Computed values

compound  system  theory  remark  elastic modulus C44 [GPa]  elastic modulus C55 [GPa]  elastic modulus C66 [GPa]
polar orthorhombic (Pca21) Hf0.25Zr0.75O2 with uncompensated vacancies on 6.25% of the O sites  stress-free, one quasi-random Zr24Hf8O60 cell, single domain, axis 1 the long one and 3 along the polarization as counted from fluorite  GGA-PBEsol  not checked against measurements  80  86  121